Calculated properties

ensemble Monte Carlo (on r2SCAN's valleys corrected by HSE06) predicts that BeSiP2 (I-42d) (bands: hse06, direction: fastest, kelvin: 600, field: 100, length: 50) has an electron mobility parallel to the electric field at 600 K (Monte Carlo) of 200 cm² V⁻¹ s⁻¹.

ensemble Monte Carlo (on r2SCAN's valleys corrected by HSE06) gives cadmium silicon phosphide chalcopyrite (bands: hse06, direction: fastest, kelvin: 600, field: 100, length: 50) an electron mobility parallel to the electric field at 600 K (Monte Carlo) of 220 cm² V⁻¹ s⁻¹.